## Cs2MoZnF6 (space group Fm-3m)
MACE-MPA-0 (machine-learned potential) results
remark: without LO-TO splitting
ω_max(Γ): 476 1/cm

## SrB6 (space group Pm-3m), -2.4% uniaxial strain along [110], other dimensions held
vdW-DF-C09 results
remark: without LO-TO splitting
ω_max(Γ): 1296 1/cm

## defect chalcopyrite In₂ZnSe₄
PBEsol results
remark: without LO-TO splitting
ω_max(Γ): 216 1/cm

## In₄CuAg (space group I422)
PET-OMat-S (machine-learned potential) results
remark: without LO-TO splitting
ω_max(Γ): 162 1/cm

## GaInNAs (space group R3m)
PBEsol results
remark: without LO-TO splitting
ω_max(Γ): 544 1/cm

## fluorite-type CoSi2 (space group Fm-3m)
LDA results
remark: without LO-TO splitting
ω_max(Γ): 348 1/cm

## ordered W₀.₅Mo₀.₅Se₂, sheet, +1.6% uniaxial strain along a shortest lattice vector
GFN1-xTB (tight binding) results
remark: without LO-TO splitting
ω_max(Γ): 306 1/cm

## CaLiSb (space group P4/nmm), +3% biaxial strain in the (001) plane, other dimensions held
PBEsol results
remark: without LO-TO splitting
ω_max(Γ): 355 1/cm

## AlMoTi₂C₂ (space group P6₃mc)
PET-OMat-S (machine-learned potential) results
remark: without LO-TO splitting
ω_max(Γ): 655 1/cm

## Pb₆S₅Se (space group P3̄m1)
LDA results
remark: without LO-TO splitting
ω_max(Γ): 235 1/cm

## MoS₂, sheet, -1.2% biaxial strain in its plane
PBE results
remark: without LO-TO splitting
ω_max(Γ): 464 1/cm

## Sb₂S₃, sheet
LDA results
remark: without LO-TO splitting
ω_max(Γ): 298 1/cm